With DFT (PBEsol), we obtain for the (10-10) surface of CsTaTe3 (space group P63/mmc) (6.9 Å film) a mean distance to the nearest neighbour of 2.979 Å, a distance between the film's outermost nuclei of 4.563 Å and a shortest distance between two atoms of 2.766 Å.
Calculations on the (11-20) surface of CdHgZnTe3 (space group P3m1) (9.0 Å film) with DFT (PBEsol) yield a mean distance to the nearest neighbour of 2.678 Å, a distance between the film's outermost nuclei of 7.456 Å and a shortest distance between two atoms of 2.581 Å.
Calculations on the (010) ordered NbAs0.5P0.5 surface (space group Imm2) (d_slab = 6.9 Å) with DFT (PBE) yield a mean distance to the nearest neighbour of 2.514 Å, a distance between the film's outermost nuclei of 5.604 Å and a shortest distance between two atoms of 2.469 Å.
With DFT (PBE), we obtain for the (010) Ti2N2O surface (space group Cmc2_1) (d_slab = 9.1 Å) a mean distance to the nearest neighbour of 1.825 Å, a distance between the film's outermost nuclei of 8.809 Å and a shortest distance between two atoms of 1.762 Å.
With r2SCAN meta-GGA, we obtain for the (100) surface of IrNiGaBi (space group Pmn21) (3.9 Å film) a mean distance to the nearest neighbour of 2.418 Å, a distance between the film's outermost nuclei of 3.207 Å and a shortest distance between two atoms of 2.323 Å.
With DFT (PBEsol), we obtain for the (100) ordered NiGe0.5Si0.5 surface (space group Pmn2_1) (d_slab = 6.7 Å) a mean distance to the nearest neighbour of 2.272 Å, a distance between the film's outermost nuclei of 5.115 Å and a shortest distance between two atoms of 2.225 Å.
Calculations on a sheet of Hf2TiS6 (space group C2/m) (1 layer) with PBE+D3(BJ) yield a mean distance to the nearest neighbour of 2.476 Å, a height between the outermost atoms of 2.960 Å, a lattice constant a of 3.542 Å and a lattice constant b of 18.36 Å.
With DFT (PBE), we obtain for a sheet of Sn2Pt2Se5S3 a mean distance to the nearest neighbour of 2.500 Å, a height between the outermost atoms of 3.099 Å, a lattice constant a of 7.475 Å, a lattice constant b of 12.90 Å, a mean distance from S to its 3 nearest neighbours of 2.484 Å and a mean distance from Se to its 3 nearest neighbours of 2.643 Å.
Calculations on an isolated sheet of zirconium(IV) telluride (space group P-3m1) (3-layer slab) with PBE+D3(BJ) yield a mean distance to the nearest neighbour of 2.890 Å, a height between the outermost atoms of 16.84 Å and a mean spacing of the layers of 6.584 Å.
Calculations on the (11-20) In3PAs2 surface (space group P3m1) (d_slab = 8.6 Å) with DFT (PBE) yield a mean distance to the nearest neighbour of 2.604 Å, a distance between the film's outermost nuclei of 7.149 Å and a shortest distance between two atoms of 2.543 Å.
With r2SCAN meta-GGA, we obtain for the (010) surface of TiGeO4 (space group Cmmm) (9.6 Å film) a mean distance to the nearest neighbour of 1.881 Å, a distance between the film's outermost nuclei of 8.905 Å and a shortest distance between two atoms of 1.808 Å.
With DFT (PBE), we obtain for the (11-20) omega-phase titanium surface (d_slab = 4.6 Å) a mean distance to the nearest neighbour of 2.668 Å, a distance between the film's outermost nuclei of 2.404 Å and a shortest distance between two atoms of 2.648 Å.
With DFT-LDA, we obtain for the (100) Nb2MoN3 surface (space group Cmcm) (d_slab = 4.4 Å) a mean distance to the nearest neighbour of 2.016 Å, a distance between the film's outermost nuclei of 2.786 Å and a shortest distance between two atoms of 1.996 Å.
With DFT (PBEsol), we obtain for the (001) Al2Cu surface (space group Immm) (d_slab = 12.4 Å) a mean distance to the nearest neighbour of 2.653 Å, a distance between the film's outermost nuclei of 10.81 Å and a shortest distance between two atoms of 2.629 Å.
With DFT (PBEsol), we obtain for the (11-20) TaWN2 surface (space group P3m1) (d_slab = 7.6 Å) a mean distance to the nearest neighbour of 1.979 Å, a distance between the film's outermost nuclei of 6.632 Å and a shortest distance between two atoms of 1.911 Å.
With PBE+D3(BJ), we obtain for an isolated sheet of NbNBr (space group P3m1) (1L nanosheet) a mean distance to the nearest neighbour of 2.283 Å, a height between the outermost atoms of 2.754 Å and a lattice constant a of 3.291 Å.